Computed values

[r2SCAN+rVV10] Ge(100)-2×1 surface saturated with H–Ge–Ge–SH dimers, all oriented the same way within a row, Si atom (in C3H9Si; bonded to 3 C, and to S of the surface) of the adsorbed product of the step S-H* + SiMe3(NMe2) → S-SiMe3* + HNMe2, adsorbate coverage of 0.78 per nm² (remark: the product may have lower forms): distance from Si to its nearest bonded C neighbour = 1.86 Å, length of the longest silicon–carbon bond = 1.87 Å, distance from adsorbate Si to the bonded surface S atom = 2.17 Å, height along the surface normal, measured from the adsorbate-free slab's topmost heavy atom = 1.4 Å
[r2SCAN+rVV10] uncovered (110) face of molybdenum, Si atom (in C3H9Si; bonded to 3 C, and to 3 Mo of the surface) of the adsorbed product of the step SiHMe3 → SiMe3* + H*, adsorbate coverage of 0.89 per nm² (remark: the product may have lower forms): distance from Si to its nearest bonded C neighbour = 1.89 Å, length of the longest silicon–carbon bond = 1.92 Å, shortest Si–Mo bond length to the surface = 2.62 Å, longest Si–Mo bond length to the surface = 2.82 Å, height along the surface normal, measured from the adsorbate-free slab's topmost heavy atom = 2.3 Å
[r2SCAN+rVV10] bare Si0.5Ge0.5(100), with buckled dimers (p(2×2)), Si atom (in C4H12NSi; bonded to 2 C and N, and to Ge of the surface) of reacted SiMe2(NMe2)2 (split into C4H12NSi (on Ge and Si) and C2H6N (on Si)), coverage 0.82 per nm² (remark: one random arrangement of the alloy; other products may be lower): distance from Si to its nearest bonded C neighbour = 1.86 Å, length of the longest silicon–carbon bond = 1.87 Å, length of the Si–N bond = 1.94 Å, distance from adsorbate Si to the bonded surface Ge atom = 2.42 Å, height along the surface normal, measured from the adsorbate-free slab's topmost heavy atom = 1.5 Å
[r2SCAN+rVV10] bare Co(0001), Si atom (bonded to 3 C and Cl) of intact adsorbed SiMe3Cl, coverage 1.19 per nm² (remark: at best metastable, as a reacted form is lower): distance from Si to its nearest bonded C neighbour = 1.85 Å, length of the longest silicon–carbon bond = 1.86 Å, length of the Si–Cl bond = 2.13 Å, height along the surface normal, measured from the adsorbate-free slab's topmost heavy atom = 3.9 Å
[r2SCAN+rVV10] 4H-SiC(0001), with one OH on each top Si atom, surface Si atom (bonded to 3 C, and to O of the adsorbate; 1.7 Å below the adsorbate-free surface's top heavy atom) beside reacted atomic O (turned into HO2 (with OH from the slab, on Si)), coverage 1.02 per nm² (remark: an idealized termination; other products may be lower): distance from Si to its nearest bonded C neighbour = 1.87 Å, length of the longest silicon–carbon bond = 1.88 Å, Si–O(ads) bond length = 1.68 Å
[r2SCAN+rVV10] uncovered (0001) face of ruthenium, Si atom (in C2H6ClSi; bonded to 2 C and Cl, and to 2 Ru of the surface) of reacted SiMe2Cl2 (split into C2H6ClSi (on Ru) and Cl (on Ru)), adsorbate coverage of 0.99 per nm² (remark: other products may be lower): distance from Si to its nearest bonded C neighbour = 1.87 Å, length of the longest silicon–carbon bond = 1.90 Å, length of the Si–Cl bond = 2.24 Å, shortest Si–Ru bond length to the surface = 2.34 Å, longest Si–Ru bond length to the surface = 2.82 Å, height along the surface normal, measured from the adsorbate-free slab's topmost heavy atom = 2.2 Å
[r2SCAN+rVV10] uncovered (111) face of rhodium, Si atom (bonded to 3 C and Cl) of intact adsorbed SiMe3Cl, adsorbate coverage of 1.01 per nm² (remark: at best metastable, as a reacted form is lower): distance from Si to its nearest bonded C neighbour = 1.85 Å, length of the longest silicon–carbon bond = 1.86 Å, length of the Si–Cl bond = 2.14 Å, height along the surface normal, measured from the adsorbate-free slab's topmost heavy atom = 3.8 Å
[r2SCAN+rVV10] clean (0001)-oriented α-Al2O3 surface, Si atom (bonded to 3 C and Cl) of intact adsorbed SiMe3Cl, adsorbate coverage of 0.73 per nm² (remark: at best metastable, as a reacted form is lower): distance from Si to its nearest bonded C neighbour = 1.84 Å, length of the longest silicon–carbon bond = 1.86 Å, length of the Si–Cl bond = 2.17 Å, height along the surface normal, measured from the adsorbate-free slab's topmost heavy atom = 3.5 Å
[r2SCAN+rVV10] distorted form of the adsorbate-free c-TaN(100) surface, Si atom (bonded to 2 C and 2 N, and to N of the surface) of intact adsorbed SiMe2(NMe2)2, adsorbate coverage of 0.65 per nm² (remark: the thin slab distorts; the surface is metastable, as it has a lower form; partly dissociated, with a bond stretched by over 18%): distance from Si to its nearest bonded C neighbour = 1.89 Å, length of the longest silicon–carbon bond = 1.90 Å, length of the Si–N bond = 2.06 Å, distance from adsorbate Si to the bonded surface N atom = 1.78 Å, height along the surface normal, measured from the adsorbate-free slab's topmost heavy atom = 2.0 Å
[r2SCAN+rVV10] β-Si3N4(10-10) with 4.5 NH2 and 4.5 NH per nm², Si atom (in C3H9Si; bonded to 3 C, and to N of the surface) of the adsorbed product of the step N-H* + SiMe3(NMe2) → N-SiMe3* + HNMe2, coverage 0.76 per nm² (remark: the product may have lower forms): distance from Si to its nearest bonded C neighbour = 1.87 Å, length of the longest silicon–carbon bond = 1.88 Å, distance from adsorbate Si to the bonded surface N atom = 1.74 Å, height along the surface normal, measured from the adsorbate-free slab's topmost heavy atom = 1.4 Å
[r2SCAN+rVV10] pristine AlN (10-10) facet, Si atom (in C4H12NSi; bonded to 2 C and N, and to N of the surface) of reacted SiMe2(NMe2)2 (split into C4H12NSi (on Al and N) and C2H6N (on Al)), adsorbate coverage of 1.08 per nm² (remark: other products may be lower): distance from Si to its nearest bonded C neighbour = 1.86 Å, length of the longest silicon–carbon bond = 1.87 Å, length of the Si–N bond = 1.90 Å, distance from adsorbate Si to the bonded surface N atom = 1.76 Å, height along the surface normal, measured from the adsorbate-free slab's topmost heavy atom = 1.9 Å